Calculated properties

The (10-10) surface of NiAs-type MoN (space group P63/mmc) (7.5 Å film) was studied in PBE (remark: doubtful: it includes the strain energy of another functional's geometry), where its surface energy equals 1.45 J/m2. Within MACE-MPA-0 (machine-learned potential), the (001) surface plane of B20 MnSi (8.9 Å thick film) is found to have a surface energy of 1.97 J/m2. Within PBEsol, the (110) surface of L10 PtFe (space group P4/mmm) (5.7 Å film) is found to have a density of states within about 0.2 eV of the Fermi level of 1.021 states/eV per atom, a spin polarisation near the Fermi level of -48.57 % and a largest spin moment on one atom of 3.075 μB. Within PBE, the (0001) surface of C40 NbSi2 (space group P6222) (8.8 Å film) is found to have a work function of 4.17 eV. Experimentally, NbSi2 (P6222) has a work function of 4.18 eV (298 K). Within r2SCAN, Rh_Ca⁰ in cubic Laves phase CaRh2 (supercell of 24 atoms) is found to have a mean outward shift of the defect site's first shell of neighbours of -0.107 Å and a largest shift of a host atom of 0.124 Å. An atomically thin sheet of ordered In0.5Ga0.5Se (space group R3m, rhombohedral) (number of layers: 1) was studied in PBE+D3(BJ) (remark: doubtful), where its ionization energy equals 6.04 eV. Zn_Ga (site 2 of 2) in Ba-Ga compound BaGa2 (space group P4/nmm, tetragonal) (site fraction 1/16) was studied in PBEsol, where its density of states within about 0.4 eV of the Fermi level equals 0.346 states/eV per atom. ordered InCl0.5Br0.5 (space group Amm2, orthorhombic) was studied in rev-vdW-DF2, where its lattice constant a equals 4.563 Å, its lattice constant b equals 4.419 Å, its lattice constant c equals 12.21 Å, its density equals 4.653 g/cm³, its mean distance to the nearest neighbour equals 2.944 Å and its mean spacing of the layers equals 6.106 Å.